DFT results

According to PBEsol, ZnGeO₃ (space group R-3c) has a m_e* of 0.21 mₑ.

At the AK13 level, LiLu₂RuO₆ (lithium lutetium ruthenium oxide) (space group C2/m) (remark: doubtful) shows a m_e* of 2.28 mₑ.

According to r²SCAN, MnB2GeO6 (space group R-3) (spins ferromagnetic) has a magnetic moment of 0.50 μB/atom.

At the r²SCAN0 level, KMnBiCl₆ (potassium manganese bismuth chloride) (space group P312) shows a largest on-site spin moment of 4.595 Bohr magnetons.